First-principles data

At the PET-MAD-S 1.6 (machine-learned potential) level, monoclinic SiC₃ (C2) shows a ΔE_mix vs. P43212 Si and P43212 C of 201.5 meV per atom.